First-principles data

| Compound | Symmetry | Case | Theory | Remark | Result |
|---|---|---|---|---|---|
| NiPdO$_{2}$ | Pmmm | temperature: 300 | HSE06 | - | HSE06 BTE lattice thermal conductivity κ$_{L}$ in the best-conducting direction at room temperature 132.22 W/(m K); direction-averaged LTC in the isotopically pure limit at room temperature (phonon BTE at the HSE06 level) 141.33 W/(m K); four-phonon scattering rate normalized to the total rate for heat-carrying phonons at room temperature (BTE at the HSE06 level) 4.4 %; phonon mean free path at which the normalized cumulative κ$_{L}$ reaches 0.5 (BTE with HSE06, T = 300 K) 191.5 nm; κ$_{L}$ along a at room temperature (HSE06, BTE) 132.22 W/(m K); HSE06-BTE κ$_{l}$ ∥ b at room temperature 130.59 W/(m K) |
| Cs$_{2}$Ga$_{2}$TaO$_{5}$(AsO$_{4}$) | P2$_{1}$/m | temperature: 300 | HSE06 | - | HSE06 BTE lattice thermal conductivity κ$_{L}$ in the best-conducting direction at room temperature 1.48 W/(m K); direction-averaged LTC in the isotopically pure limit at room temperature (phonon BTE at the HSE06 level) 1.18 W/(m K); four-phonon scattering rate normalized to the total rate for heat-carrying phonons at room temperature (BTE at the HSE06 level) 24.1 %; phonon mean free path at which the normalized cumulative κ$_{L}$ reaches 0.5 (BTE with HSE06, T = 300 K) 6.6 nm; κ$_{L}$ along a at room temperature (HSE06, BTE) 1.03 W/(m K); HSE06-BTE κ$_{l}$ ∥ b at room temperature 1.48 W/(m K) |
| PtVO$_{4}$ | I4$_{1}$md | temperature: 300 | HSE06 | without scattering by spins | HSE06 BTE lattice thermal conductivity κ$_{L}$ in the best-conducting direction at room temperature 27.97 W/(m K); direction-averaged LTC in the isotopically pure limit at room temperature (phonon BTE at the HSE06 level) 21.83 W/(m K); κ$_{L}$ along a at room temperature (HSE06, BTE) 18.67 W/(m K); HSE06-BTE κ$_{l}$ ∥ b at room temperature 18.67 W/(m K); κ$_{L}$ along c at room temperature (HSE06, phonon BTE) 27.97 W/(m K) |
| CuAlSi$_{2}$As$_{4}$ | I-4 | temperature: 300 | HSE06 | - | HSE06 BTE lattice thermal conductivity κ$_{L}$ in the best-conducting direction at room temperature 30.35 W/(m K); direction-averaged LTC in the isotopically pure limit at room temperature (phonon BTE at the HSE06 level) 29.52 W/(m K); four-phonon scattering rate normalized to the total rate for heat-carrying phonons at room temperature (BTE at the HSE06 level) 11.3 %; phonon mean free path at which the normalized cumulative κ$_{L}$ reaches 0.5 (BTE with HSE06, T = 300 K) 383.7 nm; κ$_{L}$ along a at room temperature (HSE06, BTE) 30.35 W/(m K); HSE06-BTE κ$_{l}$ ∥ b at room temperature 30.35 W/(m K) |
| Sr3Nb4O8Te | P21/m | temperature: 300 | HSE06 | - | HSE06 BTE lattice thermal conductivity κ$_{L}$ in the best-conducting direction at room temperature 12.64 W/(m K); direction-averaged LTC in the isotopically pure limit at room temperature (phonon BTE at the HSE06 level) 9.01 W/(m K); four-phonon scattering rate normalized to the total rate for heat-carrying phonons at room temperature (BTE at the HSE06 level) 4.8 %; phonon mean free path at which the normalized cumulative κ$_{L}$ reaches 0.5 (BTE with HSE06, T = 300 K) 19.8 nm; κ$_{L}$ along a at room temperature (HSE06, BTE) 12.64 W/(m K); HSE06-BTE κ$_{l}$ ∥ b at room temperature 12.38 W/(m K) |
| La10Se9S10 | P-4 | temperature: 300 | HSE06 | - | HSE06 BTE lattice thermal conductivity κ$_{L}$ in the best-conducting direction at room temperature 1.93 W/(m K); direction-averaged LTC in the isotopically pure limit at room temperature (phonon BTE at the HSE06 level) 1.85 W/(m K); four-phonon scattering rate normalized to the total rate for heat-carrying phonons at room temperature (BTE at the HSE06 level) 3.1 %; phonon mean free path at which the normalized cumulative κ$_{L}$ reaches 0.5 (BTE with HSE06, T = 300 K) 43.8 nm; κ$_{L}$ along a at room temperature (HSE06, BTE) 1.79 W/(m K); HSE06-BTE κ$_{l}$ ∥ b at room temperature 1.79 W/(m K) |
| GaAl$_{4}$P$_{5}$ | Imm2 | - | HSE06 | - | HSE06 BTE lattice thermal conductivity κ$_{L}$ in the best-conducting direction at room temperature 56.38 W/(m K) |
| Rb3Ca2VMo2O12 | C2/c | temperature: 300 | HSE06 | - | HSE06 BTE lattice thermal conductivity κ$_{L}$ in the best-conducting direction at room temperature 0.61 W/(m K); direction-averaged LTC in the isotopically pure limit at room temperature (phonon BTE at the HSE06 level) 0.56 W/(m K); four-phonon scattering rate normalized to the total rate for heat-carrying phonons at room temperature (BTE at the HSE06 level) 28.4 %; phonon mean free path at which the normalized cumulative κ$_{L}$ reaches 0.5 (BTE with HSE06, T = 300 K) 4.9 nm; κ$_{L}$ along a at room temperature (HSE06, BTE) 0.58 W/(m K); HSE06-BTE κ$_{l}$ ∥ b at room temperature 0.54 W/(m K) |